compound & symmetry & functional & result \\
\hline
AgAuS & P4122 & r2SCAN & formation energy -0.11 eV per atom \\
tetragonal Sr2HfS4 & No. 139 & r2SCAN+rVV10 & volume 25.6 Å³ per atom \\
Cs3MoF6 & P-31m & PBE & largest atomic moment 1.71 μB; magnetisation 0.11 T; lead of parallel spins over the best other order 0.0 meV per magnetic atom \\
K2FeCl6 & Fm-3m & r2SCAN+U+rVV10 & formation energy -1.47 eV per atom \\